First-principles data

[HSE06] monoclinic Cu1 Mn1 O6 Sr3 (space group C2/c): electronic permittivity = 4.25, refractive index = 2.06, birefringence = 0.201, reflectance below the gap = 0.120, electronic polarisability = 18.0 Å³ per formula unit